Task: estimate the r2SCAN+rVV10 result for the band of the bend of OH bonded to two Al and Hf (mixed with the rock of CH3 bonded to O; the highest in wavenumber of 3 such; one mode per cell) at the reacting site after the step O-H* + Hf(MeCp)2Me(OMe) → O-Hf(MeCp)2(OMe)* + CH4 on hydroxylated α-Al2O3(0001), with 15.3 bridging OH per nm² (1.4 nm² cell) (remark: the product may have lower forms).
Answer: proportion of the band due to the named motion 40 %

Q: What does r2SCAN+rVV10 give for the band of the rock of CH3 bonded to C (mixed with the rock of CH3 bonded to N; the highest in wavenumber of 4 such; 3 modes per cell) at the reacting site after the step Ge-H* + Hf(NEtMe)4 → Ge-Hf(NEtMe)3* + HNEtMe on (2×1)-reconstructed Ge(100) surface with each dimer atom capped by a single H (supercell cross-section 1.3 nm²) (remark: the product may have lower forms)?
A: The proportion of the band due to the named motion is 41 %.

Task: estimate the r2SCAN+rVV10 result for the band of the skeletal bend at C bonded to Mo and O (mixed with the skeletal bend at Mo bonded to five C and O; the 2nd highest in wavenumber of 3 such; one mode per cell) at the reacting site after the step Mo(CO)6 → Mo(CO)5* + CO on hydroxylated m-HfO₂(1̄11) surface (OH coverage: 2.3 nm⁻² terminal, 2.3 nm⁻² bridging) (supercell cross-section 1.3 nm²) (remark: the product may have lower forms).
Answer: proportion of the band due to the named motion 40 %

Q: What does r2SCAN+rVV10 give for the band of the torsion of OH bonded to Si (mixed with the motion of the slab's own bonds; skeletal bend at Si bonded to four O; 5 modes per cell) on α-quartz SiO2(10-10) with 7.6 vicinal silanols per nm² (supercell cross-section 1.3 nm²) (remark: less sure, as it couples to atoms that were held)?
A: The proportion of the band due to the named motion is 46 %.

Task: estimate the r2SCAN+rVV10 result for the band of the bend of SiH bonded to Si (mixed with the bend of SiH bonded to three Si; one mode per cell) at the reacting site after the step SiH2Cl* → SiH* + HCl(g) (at two bonded surface atoms (Si-SiH2Cl and Si-H)) on otherwise H-terminated Si(110) (supercell cross-section 1.3 nm²) (remark: the product may have lower forms).
Answer: proportion of the band due to the named motion 44 %

Q: What does r2SCAN+rVV10 give for the band of the skeletal bend at C bonded to three C and Hf (mixed with the skeletal bend at CH bonded to two C and Hf; the lower in wavenumber of 2 such; 4 modes per cell) at the reacting site after the step N-H* + Hf(MeCp)2Me(OMe) → N-Hf(MeCp)2(OMe)* + CH4 on (0001)-oriented β-Si₃N₄ with 6.0 NH₂ and 6.0 NH surface species per nm² (supercell cross-section 1.5 nm²) (remark: the product may have lower forms; less sure, as it couples to atoms that were held)?
A: The proportion of the band due to the named motion is 35 %.

Q: What does r2SCAN+rVV10 give for the band of the twist of CH2 bonded to C and S (mixed with the rock of CH3 bonded to C; one mode per cell) at the reacting site after the step EtSH → SEt* + H* (EtSH dissociates at a bond to H) on clean (0001) surface of ruthenium (supercell cross-section 1.0 nm²) (remark: the product may have lower forms)?
A: The proportion of the band due to the named motion is 51 %.

Q: What does r2SCAN+rVV10 give for the band of the bend of OH bonded to two La (mixed with the bend of OH bonded to three La; the lower in wavenumber of 2 such; one mode per cell) on hydroxylated hexagonal La₂O₃(0001) at a coverage of 10.0 OH per nm² (supercell cross-section 1.2 nm²) (remark: one of several forms of this termination)?
A: The proportion of the band due to the named motion is 76 %.

Q: What does r2SCAN+rVV10 give for the band of the rock of NH2 bonded to Al (mixed with the wag of NH2 bonded to Al; the higher in wavenumber of 2 such; one mode per cell) at the reacting site after the step N-H* + HfCl4 → N-HfCl3* + HCl on (NH₂ + H)/AlN(101̄0) at full coverage (one NH₂ atop each surface Al, one H atop each surface N) (supercell cross-section 0.9 nm²) (remark: noisy force constants; the product may have lower forms)?
A: The proportion of the band due to the named motion is 46 %.

Task: estimate the r2SCAN+rVV10 result for the band of the antisymmetric Ga-N stretch of NH bonded to three Ga (mixed with the skeletal bend at NH bonded to three Ga; skeletal bend at Ga bonded to four N; 11 modes per cell) on GaN(10-10), with one NH2 on each top Ga and one H on each top N (1.0 nm² cell) (remark: less sure, as it couples to atoms that were held).
Answer: proportion of the band due to the named motion 54 %